Simulation summary

At the HISS level, Ti4AlSnC2 (No. 187) shows a density of electronic states g(E) within roughly 0.4 eV on either side of the Fermi level of 0.310 states/eV per atom.

According to PBEsol, the (100) surface of HfSi2C3 (No. 44) (d_slab = 6.4 Å) has a specific surface energy of 2.10 J m⁻².

At the PBEsol level, Pb on the Bi site (site 2 of 3) in La2RhBi4 (No. 115) (1 out of 16) shows a ΔE_sub of 0.36 eV.

According to PBEsol, Pd6Sn2Si (No. 189) has an elastic constant C33 of 180.3 GPa, an elastic constant C44 of 72.24 GPa, a VRH Poisson's ratio of 0.360, a polycrystalline longitudinal elastic wave velocity vl of 4.732 km/s, an aggregate shear-wave velocity VS of 2.216 km/s and a θD^el of 296.2 K.

At the r²SCAN level, Sn3Ge5Se3Te5 (No. 6) shows a unit cell dimension a of 9.070 Å, a unit-cell parameter b of 4.186 Å and a unit cell dimension c of 12.35 Å.

According to r²SCAN, P on the Mg site in cubic MgO2 (1 out of 8) has a total spin moment ms of the cell of 3.001 Bohr magnetons and a maximum local spin moment of 0.325 Bohr magnetons.

According to HSE06, neutral H at an interstitial site in YC (No. 12) (24-atom supercell) has a density of electronic states g(E) within roughly 0.4 eV on either side of the Fermi level of 0.384 states/eV per atom.

At the HSE06 level, the (10-10) surface of Y6FeSn2 (No. 189) (d_slab = 20.9 Å) (remark: doubtful) shows a workfunction of 3.11 eV.